| Compound | Symmetry | Method | Remark | net magnetic moment μ [μ_B/atom] |
|---|---|---|---|---|
| orthorhombic BaGdMnAsTe2 | No. 63 | r²SCAN | - | 0.00 |
| monoclinic Cs2Zn3N2S | No. 5 | r²SCAN | - | 0.00 |
| tetragonal lithium orthothiosilicate | No. 137 | r²SCAN | - | 0.00 |
| trigonal LiMnWCl6 | No. 149 | r²SCAN+U | the magnetic order is undecided | 0.00 |
| orthorhombic Mn2Pd | No. 62 | r²SCAN | - | 0.07 |
| LiCo2VS4 | Fmm2 | r²SCAN | - | 0.00 |
| MoFeCo4Ga2 | I41/amd | r²SCAN | - | 1.00 |
| orthorhombic LaOSe | No. 64 | r²SCAN+rVV10 | - | 0.00 |